| Crystal | Symmetry | Case | Method | Result |
|---|---|---|---|---|
| Ni2RhP | Cmcm | (112) surface | the study of adsorption in BEEF-vdW (on RPBE's structures) | BEEF-vdW error estimate for E_ads(C) 0.32 eV; Bayesian error estimate for the CH3 adsorption energy (BEEF-vdW) 0.17 eV; BEEF-vdW ensemble uncertainty in the adsorption energy difference between C and CH3 0.27 eV |
| Au5Ag6Pt19B4 | Pm | (001) surface plane, slab: large | the study of adsorption in BEEF-vdW (on RPBE's structures) | BEEF-vdW error estimate for E_ads(C) 0.37 eV; Bayesian error estimate for the CH3 adsorption energy (BEEF-vdW) 0.15 eV; BEEF-vdW ensemble uncertainty in the adsorption energy difference between C and CH3 0.37 eV |
| WPt3Ta3Se6S8 | P-3 | (0001) surface plane | the study of adsorption in BEEF-vdW (on RPBE's structures) | BEEF-vdW error estimate for E_ads(C) 0.26 eV; Bayesian error estimate for the CH3 adsorption energy (BEEF-vdW) 0.13 eV; BEEF-vdW ensemble uncertainty in the adsorption energy difference between C and CH3 0.30 eV |
| PdNi2Nb | P2_1/m | (001) surface plane, slab: large | the study of adsorption in BEEF-vdW (on RPBE's structures) | BEEF-vdW error estimate for E_ads(C) 0.27 eV; BEEF-vdW error estimate for E_ads(O) 0.17 eV; BEEF-vdW ensemble standard deviation of E_ads(C) − E_ads(O) 0.37 eV |
| CoSc2Ge6 | Cmce | (001) surface plane | the study of adsorption in BEEF-vdW (on RPBE's structures) | BEEF-vdW error estimate for E_ads(C) 0.23 eV; Bayesian error estimate for the CH3 adsorption energy (BEEF-vdW) 0.15 eV; BEEF-vdW ensemble uncertainty in the adsorption energy difference between C and CH3 0.19 eV |
| Rh4Ni8GeSb8Te7 | P3m1 | (0001) surface plane, slab: large | the study of adsorption in BEEF-vdW (on RPBE's structures) | BEEF-vdW error estimate for E_ads(C) 0.25 eV; Bayesian error estimate for the CH3 adsorption energy (BEEF-vdW) 0.12 eV; BEEF-vdW ensemble uncertainty in the adsorption energy difference between C and CH3 0.22 eV |
| Bi3SnIn10Ni12 | R3m | (0001) surface plane, slab: large | the study of adsorption in BEEF-vdW (on RPBE's structures) | BEEF-vdW error estimate for E_ads(C) 0.32 eV; Bayesian error estimate for the CH3 adsorption energy (BEEF-vdW) 0.13 eV; BEEF-vdW ensemble uncertainty in the adsorption energy difference between C and CH3 0.35 eV |